First-principles data

compound	symmetry	case	theory	remark	result
trigonal Ag4Cu5	P3m1, No. 156	-	HSE	-	formation energy per atom 0.09 eV per atom
trigonal Mg2CdHgSe4(11-20)	P3m1, No. 156	film 10.7 angstroms in thickness	N12	-	conduction band minimum below the vacuum level 3.98 eV
tetragonal AgIn5S4Se4	P-42m, No. 111	neutral copper interstitial (Cu(i)), supercell size: 28 atoms, reference: pure elements	r²SCAN	-	formation enthalpy 0.59 eV
tetragonal GaMgBi2	P4/mmm, No. 123	-	r²SCAN	doubtful: the cell and its end members may not have kept one structure	energy relative to the composition-weighted average of GaBi3 and GaMg3 in their Pm-3m forms -44.61 meV atom⁻¹